DFT results

According to optB88-vdW, Mg2CdHgZnSe5 [No. 8] (remark: doubtful: it includes the strain energy of another functional's geometry) has a ΔH_f of -0.8 eV per atom.
At the DFT (r2SCAN) level, Cs3H2F [No. 71] (+1.5% (001) biaxial strain, out-of-plane dimension fixed) shows a lowest zone-centre optic mode frequency (negative when imaginary) of 37.60 1/cm, a mean high-frequency relative permittivity of 2.643 and a direction-averaged n(0) of 1.626.
At the HLE17 level, AgAuN4Te2 [No. 2] (uniaxial strain ε = -0.75% along [010]) shows a calculated E_g^dir of 0.777 eV.
At the DFT-PBEsol level, the sodium bismuth tantalum oxide NaBi2TaO6 [No. 146] (-1.5% (10-10) biaxial strain) shows a strain energy per atom of 1.746 meV per atom and a mean in-plane normal stress in the tension-positive convention of -1.338 GPa.